DFT results

Q: What does r2SCAN+rVV10 give for C12H12DyNaO12 in C222_1?
A: The average Bader volume of Na is 8.7 Å³, the average Bader volume of Dy is 12.8 Å³, the average Bader volume of H is 4.0 Å³, the average Bader volume of C is 8.3 Å³ and the average Bader volume of O is 16.4 Å³.

Q: What does r²SCAN give for MgPt5Si in P4/mmm?
A: The average Bader volume of Mg is 5.0 Å³, the average Bader volume of Pt is 19.1 Å³ and the average Bader volume of Si is 7.3 Å³.

Task: estimate the r2SCAN+rVV10 result for Ga4SbAs3 in P-43m.
Answer: average Bader volume of Ga 17.5 Å³, average Bader volume of Sb 33.9 Å³ and average Bader volume of As 29.2 Å³

Q: What does r²SCAN give for Ca2CuGa3Ge4 in P-4m2?
A: The average Bader volume of Ca is 15.0 Å³, the average Bader volume of Cu is 17.2 Å³, the average Bader volume of Ga is 18.7 Å³ and the average Bader volume of Ge is 23.9 Å³.

Task: estimate the r²SCAN result for CuS3O9 in Cc.
Answer: average Bader volume of Cu 9.3 Å³, average Bader volume of S 7.3 Å³ and average Bader volume of O 16.0 Å³

Task: estimate the r²SCAN result for ZrTiNi4 in F-43m.
Answer: average Bader volume of Zr 13.4 Å³, average Bader volume of Ti 10.7 Å³ and average Bader volume of Ni 13.5 Å³

Task: estimate the r²SCAN result for Cr4ZnC2P in P-6m2.
Answer: average Bader volume of Cr 9.4 Å³, average Bader volume of Zn 17.8 Å³, average Bader volume of C 10.4 Å³ and average Bader volume of P 16.2 Å³

Task: estimate the r²SCAN result for La3Ir2Pt2Si4 in Immm.
Answer: average Bader volume of La 20.4 Å³, average Bader volume of Ir 21.9 Å³, average Bader volume of Pt 26.1 Å³ and average Bader volume of Si 15.4 Å³